Simulation summary

| formula | symmetry | case | functional | remark | ²⁵Mg isotropic hyperfine coupling constant [MHz] | anisotropic ²⁵Mg hyperfine coupling constant b (A∥ = a + 2b) [MHz] |
|---|---|---|---|---|---|---|
| MgO | Fm-3m | Re on Mg's site, charge +2, spin 3/2, about Oh symmetry, nucleus: Mg with 6 O at 2.05 to 2.15 Å, 3.04 Å from the atom with the most spin, mean of 12 alike | PBEsol on HSE06 geometries | the isotropic part lacks core polarization | -0.82 | -0.16 |